Simulation summary

1. C6H15NO4 [C2]: HSE06 calculated least direct gap 6.50 eV, calculated band gap with spin-orbit coupling 6.39 eV
2. Cs2Ga2TeS3 [Cm]: r²SCAN+rVV10 calculated least direct gap 3.04 eV, calculated band gap with spin-orbit coupling 2.64 eV
3. SrZn(CN2)2 [Cmcm]: GW (G0W0@r²SCAN) calculated least direct gap 5.36 eV, quasiparticle weight at valence top 0.79, quasiparticle weight at conduction bottom 0.85, calculated band gap with spin-orbit coupling 5.34 eV, calculated least direct gap with spin-orbit coupling 5.36 eV
4. Hf2ON2 [P1]: r2SCAN calculated least direct gap 2.53 eV, calculated band gap with spin-orbit coupling 2.34 eV
5. SrH4P2O6 [P-1]: GW (G0W0@r²SCAN) calculated least direct gap 10.31 eV, quasiparticle weight at valence top 0.81, quasiparticle weight at conduction bottom 0.87, calculated band gap with spin-orbit coupling 10.28 eV, calculated least direct gap with spin-orbit coupling 10.31 eV
6. CsEuO2 [P63/mmc]: HSE06 calculated least direct gap 3.45 eV
7. TlAuVCl6 [P1]: HSE06 calculated least direct gap 1.81 eV, calculated band gap with spin-orbit coupling 1.59 eV
8. FrNiGaF6 [Imma]: r²SCAN+U calculated least direct gap 4.83 eV, calculated band gap with spin-orbit coupling 4.79 eV
9. CsMnInF6 [Imma]: r²SCAN+U calculated least direct gap 2.52 eV
10. GdInI6 [C2]: HSE06 calculated least direct gap 2.45 eV, calculated band gap with spin-orbit coupling 2.10 eV
11. Na2BeSe2 [Ibam]: HSE06 calculated least direct gap 3.89 eV, calculated band gap with spin-orbit coupling 3.80 eV
12. Hf3Ni3As4 [I-43d]: r2SCAN calculated least direct gap 1.16 eV, calculated band gap with spin-orbit coupling 0.99 eV